Computed values

Hf₀.₅Zr₀.₅O₂:Mg (3.12 cat%) in the monoclinic P21/c phase with compensating V_O on 1.56% of sites, epitaxially strained to the (111) plane of the polar phase at -1% biaxial strain, in its own lowest-energy orientation, single Zr₁₆Hf₁₅MgO₆₃ SQS
functional: GGA-PBEsol
remark: not checked against measurements; the monoclinic phase is strongly distorted
shortest cell edge in the pseudocubic setting: 5.053 Å
median of the three pseudocubic lattice parameters: 5.161 Å
maximum pseudocubic lattice parameter: 5.359 Å

an isolated pair of neutral Cr and Se atoms, lowest electronic state found, head-on collision, by centre-of-mass energy
functional: scalar-relativistic Hartree-Fock
remark: not checked against measurements
distance of closest approach r0 at E = 1000 eV: 0.548 Å
distance of closest approach r0 at E = 3000 eV: 0.3844 Å